DFT results

* zirconium niobium tin selenide Zr2NbSn2Se10 (P3m1, #156): optB88-vdW DOS within ~0.4 eV of EF 0.228 states/eV per atom
* Ta4CoCu3Al4 intermetallic (Amm2, #38): MS-PBEl DOS within ~0.4 eV of EF 0.710 states/eV per atom
* strontium vanadium niobium oxide Sr2VNbO6 (C2/m, #12), magnetic moments reversed on every other (010) plane: DFT (PBEsol) DOS within ~0.4 eV of EF 0.301 states/eV per atom, energy relative to the ferromagnetically initialized configuration -29.82 meV per V atom
* CaZn intermetallic (P4/mmm, #123): DFT (PBEsol) DOS within ~0.4 eV of EF 0.679 states/eV per atom